Calculations on BaSn₂Te₃ [#15] with TM (remark: doubtful) yield a mh* (harmonic average over directions) of 0.325 m₀.